First-principles data

Crystal, Case, Method, Remark, Result
CHCHCHCHCH adsorbed on Co(0001), -, r²SCAN+rVV10//rev-vdW-DF2, the same calculation in rev-vdW-DF2 missed its lab check, formation energy (against CH4(g) and H2(g)) 5.12 eV
N on O's site in amorphous In-Ga-Zn oxide (In:Ga:Zn = 2:2:1), "at an O site originally bonded to In at 2.12 Å, Zn at 2.13 Å, In at 2.19 Å, In at 2.25 Å, Fermi level at the conduction band minimum, against ½N2 and ½O2", DD-PBE0, "a learned potential made the glass; not checked against measurements, and a related check on crystals missed; a single hole may be bound too weakly; one site in one model", formation energy (charge 0) 4.72 eV
Al(hfac) adsorbed on Al-terminated θ-CuAl2(001), hfac: hexafluoroacetylacetonate, r²SCAN+rVV10//rev-vdW-DF2, the same calculation in rev-vdW-DF2 missed its lab check, "formation energy (against Al(s), H2O(g), CH4(g), HF(g) and H2(g)) 7.55 eV"
one N atom replacing one O atom in amorphous In-Ga-Zn oxide (In:Ga:Zn atomic ratio 5:1:3), "O site with Zn–O = 1.99 Å and In–O = 2.05, 2.09 Å before defect formation, EF = E_CBM, chemical potentials from ½N₂ and ½O₂", hybrid DFT (HSE06), "a learned potential made the glass; not checked against measurements, and a related check on crystals missed; one site in one model", formation energy (charge +1) 5.68 eV; formation energy (charge -1) 4.65 eV
one Cl atom replacing one O atom in a-InGaZnO₄ cooled at a rate of 3 K ps⁻¹, "O position, pre-defect bond distances (Å): 2.02 (Zn), 2.07 (In), 2.10 (Zn), 2.12 (In), EC − EF = 0, ref. ½Cl₂ and ½O₂", DFT (r2SCAN), a learned potential made the glass; not checked against measurements; one site in one model; includes a lasting rearrangement of the glass, formation energy (charge +1) 1.42 eV
CH2CHC adsorbed on Rh(211), -, optB88-vdW//rev-vdW-DF2, the same calculation in rev-vdW-DF2 missed its lab check, formation energy (against CH4(g) and H2(g)) 2.21 eV
CHCC/Ni(111) adsorption system, -, rev-vdW-DF2, this method missed its lab check, formation energy (against CH4(g) and H2(g)) 4.36 eV
CH3CNCH2 adsorbed on Co/Si-terminated CoSi2(110), -, r²SCAN+rVV10//rev-vdW-DF2, the same calculation in rev-vdW-DF2 missed its lab check, "formation energy (against CH4(g), NH3(g) and H2(g)) 2.88 eV"
CH₃C(C)O/Ru(101̄5) adsorption system, -, rev-vdW-DF2, this method missed its lab check, "formation energy (against CH4(g), H2O(g) and H2(g)) 1.66 eV"
N_O in amorphous In-Zn oxide (In:Zn = 5:1), "O site with Zn–O = 1.90 Å and In–O = 2.09, 2.22 Å before defect formation, EF = E_CBM, chemical potentials from ½N₂ and ½O₂", DFT (r2SCAN), "a learned potential made the glass; not checked against measurements, and a related check on crystals missed; a single hole may be bound too weakly; one site in one model", formation energy (charge 0) 4.43 eV
peroxide defect formed by hole self-trapping (charge state +2) in amorphous In-Ga-Zn-O (In:Ga:Zn = 1:1:4), "on atoms within a few Å of an O site at the top of the valence band, originally bonded to Zn at 1.93 Å, Zn at 1.98 Å, Zn at 2.00 Å, Zn at 2.04 Å, Fermi level at the conduction band minimum, against the perfect film", DFT (r2SCAN), "a learned potential made the glass; not checked against measurements, and a related check on crystals missed; one site in one model; the holes would rather be in the valence band", formation energy (charge +2) 3.07 eV
oxygen interstitial defect in amorphous In-Ga-Zn oxide of metal composition In:Ga:Zn = 3:2:1, "at a site where it rests at charge 0 as a peroxide ion, with O bonded to Zn at 2.10 Å, In at 2.13 Å, In at 2.37 Å, and O bonded to Ga at 2.08 Å, In at 2.27 Å, In at 2.58 Å, Fermi level at the conduction band minimum, against ½O2", hybrid DFT (HSE06), "a learned potential made the glass; not checked against measurements, and a related check on crystals missed; a single hole may be bound too weakly; one site in one model", formation energy (charge -1) 0.85 eV